| Crystal | Symmetry | System | Theory | Remark | Result |
|---|---|---|---|---|---|
| BaZn3Sn4O12 | Im-3 | lanthanum replacing barium, in the growth limit that most favours this defect | r2SCAN with HSE06 band edges | further charges may be stable; Its formation energy is below zero at every Fermi level, so either the crystal takes up this defect in bulk, or a competing phase that would limit it isn't listed | defect formation energy of the +1 charge state for EF at the valence band edge -3.28 eV; defect formation energy of the 0 charge state for EF at the valence band edge -0.33 eV |
| T-YNbO4 | - | tungsten replacing niobium, in the growth limit that most favours this defect | r2SCAN with HSE06 band edges | - | defect formation energy of the +1 charge state for EF at the valence band edge -3.65 eV; defect formation energy of the 0 charge state for EF at the valence band edge 0.54 eV; defect formation energy of the -1 charge state for EF at the valence band edge 5.60 eV |
| SnGe3O8 | Immm | interstitial Ge, in the growth that favours it most | r2SCAN with HSE06 band edges | further charges may be stable | defect formation energy of the +4 charge state for EF at the valence band edge -6.62 eV; defect formation energy of the +3 charge state for EF at the valence band edge -3.83 eV; defect formation energy of the +2 charge state for EF at the valence band edge -2.09 eV |
| La6WO12 | R-3 | Co on W's site, in the growth that favours it most | r2SCAN with HSE06 band edges | - | defect formation energy of the +2 charge state for EF at the valence band edge 1.14 eV; defect formation energy of the +1 charge state for EF at the valence band edge 2.19 eV; defect formation energy of the 0 charge state for EF at the valence band edge 3.42 eV; defect formation energy of the -1 charge state for EF at the valence band edge 4.66 eV; defect formation energy of the -2 charge state for EF at the valence band edge 6.46 eV; defect formation energy of the -3 charge state for EF at the valence band edge 8.77 eV |
| tetragonal As2O5 | - | tungsten replacing arsenic, lattice site 4a (0.1 0.1 0), host decomposition products as atomic reservoirs | r2SCAN with HSE06 band edges | further charges may be stable | defect formation energy of the +1 charge state for EF at the valence band edge -1.86 eV; defect formation energy of the 0 charge state for EF at the valence band edge 0.99 eV |
| La2O2(SO4) | C2/c | oxygen interstitial, in the growth limit that most favours this defect | r2SCAN with HSE06 band edges | - | defect formation energy of the +2 charge state for EF at the valence band edge -0.10 eV |
| BaPd(PO4)2 | C2/m | chromium replacing palladium, reservoirs: phases into which the host would decompose | r2SCAN with HSE06 band edges | further charges may be stable | defect formation energy of the +2 charge state for EF at the valence band edge -0.81 eV; defect formation energy of the +1 charge state for EF at the valence band edge -0.85 eV; defect formation energy of the 0 charge state for EF at the valence band edge 0.04 eV |
| anatase TiO2 | I4_1/amd | niobium replacing titanium, in the growth limit that most favours this defect | r2SCAN with HSE06 band edges | further charges may be stable | defect formation energy of the +1 charge state for EF at the valence band edge -3.44 eV; defect formation energy of the 0 charge state for EF at the valence band edge 0.19 eV |
| TiGeO4 | Cmmm | fluorine replacing oxygen, 4h site at (0.2, 0, 0.5), under the most favorable growth conditions for the defect | r2SCAN with HSE06 band edges | further charges may be stable | defect formation energy of the 0 charge state for EF at the valence band edge 0.30 eV |
| PdSe | P4_2/mbc | manganese replacing palladium, 8h site at (0.23, 0.36, 0), under the most favorable growth conditions for the defect | r2SCAN with HSE06 band edges | further charges may be stable | defect formation energy of the +1 charge state for EF at the valence band edge -0.17 eV |
| CuInW2O8 | C2/c | gadolinium replacing indium, in the growth limit that most favours this defect | r2SCAN with HSE06 band edges | - | defect formation energy of the 0 charge state for EF at the valence band edge 0.49 eV |
| tetragonal PbTiO3 | - | lead interstitial, in the growth limit that most favours this defect | r2SCAN with HSE06 band edges | - | defect formation energy of the +4 charge state for EF at the valence band edge -0.51 eV; defect formation energy of the +3 charge state for EF at the valence band edge 0.48 eV |
| Ba3MgSb2O9 | P63/mmc | Ni on Mg's site, in the growth that favours it most | r2SCAN with HSE06 band edges | - | defect formation energy of the +1 charge state for EF at the valence band edge -0.93 eV; defect formation energy of the 0 charge state for EF at the valence band edge 0.00 eV; defect formation energy of the -2 charge state for EF at the valence band edge 8.84 eV |
| BaGeSi3O9 | P-6c2 | praseodymium replacing barium, in the growth limit that most favours this defect | r2SCAN with HSE06 band edges | - | defect formation energy of the +1 charge state for EF at the valence band edge -2.12 eV; defect formation energy of the 0 charge state for EF at the valence band edge 2.62 eV; defect formation energy of the -1 charge state for EF at the valence band edge 7.71 eV |
| W2O3(PO4)2 | Pnma | chlorine replacing oxygen, 4c site (0.49, 0.25, 0.11), most favorable growth conditions for this defect | r2SCAN with HSE06 band edges | further charges may be stable | defect formation energy of the 0 charge state for EF at the valence band edge 0.21 eV |
| InGa3N4 | Cm | nitrogen interstitial, reservoirs: phases into which the host would decompose | r2SCAN with HSE06 band edges | - | defect formation energy of the +3 charge state for EF at the valence band edge 1.40 eV |